Simulation summary

## the aqueous cleavage of the In-Sb bond of InCl2(H2O)-SbH2 (a cluster model of InSb) by HCl, 3 further explicit waters, etchant at 1 mol/L, its parts already together, a path on which the metal first binds the new group
ωB97M-V/SMD//B3LYP-D4 results
remark: this method missed its lab check; includes the metal's uptake of water; the metal may hold too few waters
reactant complex (RC) electronic energy relative to infinitely separated reactants: -49.5 kJ/mol
ΔE<sub>elec</sub> of TS1 (In-Cl formation) vs. separated reactants: -38.4 kJ/mol
electronic energy of the first intermediate (bond intact, new non-water ligand on the metal) relative to the separated reactants: -70.3 kJ/mol
TS2 electronic energy (2 × H transfer, vs. free reactants): 24.1 kJ/mol
E<sub>el</sub>(INT2) − E<sub>el</sub>(separated reactants) with the bond intact and a new non-H2O ligand on the metal: -38.6 kJ/mol
electronic energy of the indium–antimony bond cleavage transition state (TS3) referenced to the infinitely separated reactants: -29.9 kJ/mol

## aqueous cleavage of the Si-O bond of Si(OH)3-OH by two HF, microsolvated by 3 additional H2O, c(preassociated etchant) = 1 mol/L, associative path
ωB97M-V/SMD//B3LYP-D4 results
remark: this method missed its lab check
reactant complex (RC) electronic energy relative to infinitely separated reactants: -40.5 kJ/mol
ΔE<sub>elec</sub> of TS1 (Si–F formation, H transfer) vs. separated reactants: -15.3 kJ/mol
relative electronic energy of the first intermediate (adduct, separated reactants = 0): -34.1 kJ/mol
TS2 electronic energy (3 × H transfer, vs. free reactants): -29.1 kJ/mol
electronic energy of the addition intermediate Int2 relative to the separated-reactant asymptote: -54.2 kJ/mol
electronic energy of the silicon–oxygen bond cleavage transition state (TS3) referenced to the infinitely separated reactants: -44.1 kJ/mol

## the aqueous cleavage of the Si-N bond of Si(NHSiH3)(OSiH3)(OH)-NHSiH3 (a cluster model of silicon oxynitride) by HF, 3 further explicit waters, etchant at 1 mol/L, associative path
ωB97M-V/SMD//B3LYP-D4 results
remark: this method missed its lab check
reactant complex (RC) electronic energy relative to infinitely separated reactants: -25.7 kJ/mol
ΔE<sub>elec</sub> of TS1 (Si-F formation) vs. separated reactants: -14.4 kJ/mol
relative electronic energy of the first intermediate (adduct, separated reactants = 0): -76.3 kJ/mol
electronic energy of the addition intermediate Int2 relative to the separated-reactant asymptote: -78.5 kJ/mol
TS2 electronic energy (Si-N bond breaks, vs. free reactants): -65.1 kJ/mol
electronic energy of the post-reaction complex with respect to the separated reactants: -71.8 kJ/mol

## the aqueous cleavage of the Si-O bond of Si(OH)3-OSiH3 (a cluster model of SiO2) by HF, 6 further explicit waters, etchant at 1 mol/L, associative path
ωB97M-V/SMD//B3LYP-D4 results
remark: this method missed its lab check
reactant complex (RC) electronic energy relative to infinitely separated reactants: -58.1 kJ/mol
ΔE<sub>elec</sub> of TS1 (Si-F formation) vs. separated reactants: -28.2 kJ/mol
relative electronic energy of the first intermediate (adduct, separated reactants = 0): -47.2 kJ/mol
electronic energy change from the isolated reactants to transition state 2 (hydrogen transfer): -38.0 kJ/mol
electronic energy of the addition intermediate Int2 relative to the separated-reactant asymptote: -42.7 kJ/mol
electronic energy of the silicon–oxygen bond cleavage transition state (TS3) referenced to the infinitely separated reactants: -39.6 kJ/mol

## aqueous cleavage of the Hf-O bond of Hf(OH)3-OZr(OH)3 (a cluster model of doped or mixed HfO2) by HF, explicit solvation by 3 further H2O, 1 mol dm⁻³ etchant, mechanism in which the metal first coordinates the new ligand
ωB97M-V/SMD//B3LYP-D4 results
remark: this method missed its lab check; includes the metal's uptake of water; the metal may hold too few waters; forms with a further bridge, which can be much lower, were left out
reactant complex (RC) electronic energy relative to infinitely separated reactants: -140.3 kJ/mol
ΔE<sub>elec</sub> of TS1 (Hf-F formation) vs. separated reactants: -129.4 kJ/mol
ΔE<sub>el</sub> of the intermediate vs. separated reactants (scissile bond intact, new non-aqua ligand on the metal): -207.6 kJ/mol
TS2 electronic energy (Hf-O bond breaks, vs. free reactants): -133.9 kJ/mol
electronic energy of the post-reaction complex with respect to the separated reactants: -160.2 kJ/mol

## the aqueous cleavage of the Si-F bond of Si(SiH3)3-F (a cluster model of silicon after a halogen's etch) by HO2⁻ (keeping its O-O bond), 3 further explicit waters, etchant at 1 mol/L, associative path
ωB97M-V/SMD//B3LYP-D4 results
remark: this method missed its lab check
reactant complex (RC) electronic energy relative to infinitely separated reactants: -39.6 kJ/mol
ΔE<sub>elec</sub> of TS1 (Si-O formation) vs. separated reactants: -30.5 kJ/mol
ΔE<sub>elec</sub> of the intermediate (adduct) vs. separated reactants: -92.3 kJ/mol
TS2 electronic energy (Si-F bond breaks, vs. free reactants): -60.6 kJ/mol
electronic energy of the post-reaction complex with respect to the separated reactants: -71.2 kJ/mol

## cleavage of the Si–N bond by H<sub>3</sub>PO<sub>4</sub> in water for the Si(OH)<sub>3</sub>-NHSi(CH<sub>3</sub>)<sub>3</sub> cluster model of SiCN, 3 added explicit waters, c(etchant) = 1 mol/L, along the associative path
ωB97M-V/SMD//B3LYP-D4 results
remark: this method missed its lab check
reactant complex (RC) electronic energy relative to infinitely separated reactants: -68.6 kJ/mol
ΔE<sub>elec</sub> of TS1 (Si-O formation) vs. separated reactants: -65.1 kJ/mol
ΔE<sub>elec</sub> of the intermediate (adduct) vs. separated reactants: -90.3 kJ/mol
electronic energy of TS2 (Si-N bond cleavage and H transfer) relative to the separated reactants: -62.0 kJ/mol
electronic energy of the post-reaction complex with respect to the separated reactants: -139.5 kJ/mol

## aqueous cleavage of the Ge-Si bond of Ge(OSiH3)2(SiH3)-SiH3 (a cluster model of SiGe under its native oxide) by water, in neat water with 3 additional explicit waters, direct route without adduct formation
ωB97M-V/SMD//B3LYP-D4 results
remark: this method missed its lab check
reactant complex (RC) electronic energy relative to infinitely separated reactants: -33.5 kJ/mol
electronic energy of the first transition state relative to the separated reactants (Ge-O forms, Ge-Si breaks and H transfer): 103.9 kJ/mol
intermediate's electronic energy (after bond scission and attachment of a new group to the center) referenced to the reactants at infinite separation: 109.9 kJ/mol
TS2 electronic energy (2 × H transfer, vs. free reactants): 117.0 kJ/mol
electronic energy of the post-reaction complex with respect to the separated reactants: -54.2 kJ/mol

## reaction of the H<sub>2</sub>PO<sub>4</sub>⁻ anion with SiF<sub>3</sub>–OSiH<sub>3</sub> (model compound for SiO<sub>2</sub>) that cleaves the Si–O linkage in water, 3 added explicit waters, c(etchant) = 1 mol/L, along the associative path
ωB97M-V/SMD//B3LYP-D4 results
remark: this method missed its lab check
reactant complex (RC) electronic energy relative to infinitely separated reactants: -32.8 kJ/mol
relative electronic energy of the first intermediate (adduct, separated reactants = 0): -80.5 kJ/mol
TS2 electronic energy referenced to the free reactants (Si-O bond-forming step): -58.5 kJ/mol
electronic energy of the addition intermediate Int2 relative to the separated-reactant asymptote: -90.0 kJ/mol
ΔE(TS3) vs. separated reactants (2 H transfers): -55.3 kJ/mol
electronic energy ΔE of the third reaction intermediate (adduct) measured from the separated reactants: -59.8 kJ/mol

## aqueous cleavage of the B-N bond of B(OH)2-NHB(NH2)2 (a cluster model of boron nitride) by acid hydrolysis with H3O⁺, 3 added explicit waters, c(etchant) = 1 mol/L, along the associative path
ωB97M-V/SMD//B3LYP-D4 results
remark: this method missed its lab check
reactant complex (RC) electronic energy relative to infinitely separated reactants: -83.1 kJ/mol
ΔE<sub>elec</sub> of TS1 (B-O formation) vs. separated reactants: -35.8 kJ/mol
relative electronic energy of the first intermediate (adduct, separated reactants = 0): -65.6 kJ/mol
electronic energy change from the isolated reactants to transition state 2 (hydrogen transfer): -50.3 kJ/mol
electronic energy of the addition intermediate Int2 relative to the separated-reactant asymptote: -65.2 kJ/mol
electronic energy of the boron–nitrogen bond cleavage transition state (TS3) referenced to the infinitely separated reactants: -67.7 kJ/mol

## the aqueous cleavage of the Si-N bond of Si(NH2)2(OH)-NHSiH3 (a cluster model of silicon nitride) by OH⁻, no further explicit waters, etchant at 1 mol/L, associative path
ωB97M-V/SMD//B3LYP-D4 results
remark: this method missed its lab check; with so few waters the separated reactants lie too high, so the etchant seems too reactive
reactant complex (RC) electronic energy relative to infinitely separated reactants: -62.6 kJ/mol
ΔE<sub>elec</sub> of TS1 (Si–O formation, H transfer) vs. separated reactants: -6.7 kJ/mol
ΔE<sub>elec</sub> of the intermediate (adduct) vs. separated reactants: -58.8 kJ/mol
electronic energy of TS2 (Si-N bond cleavage and H transfer) relative to the separated reactants: 3.9 kJ/mol
electronic energy of the post-reaction complex with respect to the separated reactants: -82.7 kJ/mol

## cleavage of the Ge–Si bond by HF in water for the GeH(GeH<sub>3</sub>)(SiH<sub>3</sub>)-SiH<sub>3</sub> cluster model of SiGe, reactants plus 3 explicit H2O, etchant conc. 1 M, direct non-adduct route
ωB97M-V/SMD//B3LYP-D4 results
remark: this method missed its lab check
reactant complex (RC) electronic energy relative to infinitely separated reactants: -22.9 kJ/mol
electronic energy of the transition state relative to the separated reactants (Ge-F forms, Ge-Si breaks and 3 H transfers): 145.7 kJ/mol
electronic energy of the post-reaction complex with respect to the separated reactants: -13.7 kJ/mol

## Si-O bond breaking (Ga silicate cluster: Si(OH)<sub>3</sub>-OGa(OH)<sub>2</sub>(H<sub>2</sub>O), etching species: OH⁻, solvent: water), 3 added explicit waters, c(etchant) = 1 mol/L, along the associative path
ωB97M-V/SMD//B3LYP-D4 results
remark: this method missed its lab check; includes the metal's uptake of water; the metal may hold too few waters; forms with a further bridge, which can be much lower, were left out
reactant complex (RC) electronic energy relative to infinitely separated reactants: -161.8 kJ/mol
electronic energy ΔE of transition state 1 (2 hydrogen transfers and Si–O bond formation) referenced to the free reactants: -50.5 kJ/mol
ΔE<sub>elec</sub> of the intermediate (adduct) vs. separated reactants: -114.2 kJ/mol
TS2 electronic energy (Si-O bond breaks, vs. free reactants): -102.3 kJ/mol
electronic energy of the post-reaction complex with respect to the separated reactants: -140.7 kJ/mol

## Si-N cleavage reaction in the SiN_x wet etch by aqueous HCl (model cluster Si(OH)<sub>3</sub>-NHSiH<sub>3</sub>), microsolvated by 3 additional H2O, c(preassociated etchant) = 1 mol/L, associative path
ωB97M-V/SMD//B3LYP-D4 results
remark: this method missed its lab check
reactant complex (RC) electronic energy relative to infinitely separated reactants: -58.0 kJ/mol
ΔE<sub>elec</sub> of TS1 (Si-Cl formation) vs. separated reactants: -32.0 kJ/mol
ΔE<sub>elec</sub> of the intermediate (adduct) vs. separated reactants: -42.3 kJ/mol
TS2 electronic energy (Si-N bond breaks, vs. free reactants): -17.0 kJ/mol
electronic energy of the post-reaction complex with respect to the separated reactants: -39.8 kJ/mol

## Si-H bond oxidation by ClO⁻ in water (Si cluster model SiH(SiH<sub>3</sub>)<sub>2</sub>-H), 3 additional explicit water molecules, 1 M etchant, stepwise oxidation
ωB97M-V/SMD//B3LYP-D4 results
remark: this method missed its lab check
reactant complex (RC) electronic energy relative to infinitely separated reactants: -28.4 kJ/mol
ΔE<sub>elec</sub> of TS1 (Si-O formation) vs. separated reactants: -18.4 kJ/mol
ΔE<sub>elec</sub> of the intermediate (adduct) vs. separated reactants: -19.8 kJ/mol
electronic energy of the second transition state relative to the separated reactants (H-O forms, Si-H breaks and O-Cl breaks): 43.0 kJ/mol
electronic energy of the post-reaction complex with respect to the separated reactants: -434.2 kJ/mol

## Si-N bond-breaking reaction in wet etching of silicon nitride by aqueous HF plus H<sub>3</sub>O⁺ (cluster model Si(NH<sub>2</sub>)(OH)<sub>2</sub>-NH<sub>2</sub>), microsolvated by 3 additional H2O, c(preassociated etchant) = 1 mol/L, associative path
ωB97M-V/SMD//B3LYP-D4 results
remark: this method missed its lab check
reactant complex (RC) electronic energy relative to infinitely separated reactants: -86.7 kJ/mol
ΔE<sub>elec</sub> of TS1 (Si-O formation) vs. separated reactants: -86.1 kJ/mol
relative electronic energy of the first intermediate (adduct, separated reactants = 0): -120.0 kJ/mol
TS2 electronic energy (2 × H transfer, vs. free reactants): -110.4 kJ/mol
electronic energy of the addition intermediate Int2 relative to the separated-reactant asymptote: -173.0 kJ/mol
electronic energy of the third transition state relative to the separated reactants (Si-F forms and 3 H transfers): -120.9 kJ/mol